DFT results

[HSE06 hybrid DFT] HfSiO4 in I41/amd, F on O's site next to Si on Hf's site, in its lowest form at each charge (remark: the supercell may bias an open shell's anisotropy; it may have changed its form; not checked against measurements): Fermi level above EV at which the stable charge state changes between 0 and -1, with -2% biaxial strain in the (001) plane = 5.479 eV